Computed values

Crystal & Case & Theory & Remark & E(+1/-1) − E$_{V}$, with E$_{V}$ of Si$_{0.5}$Ge$_{0.5}$ [eV] \\
\hline
a regular Si-Si bond with added H near the interface of SiO2 on Si0.5Ge0.5(001) strained to Si & 1.6 Å into the Si0.5Ge0.5 from interface 1 & TASK & one site in one model; its depth differs with its charge; the same calculation in HSE06 missed its lab check & 0.20 \\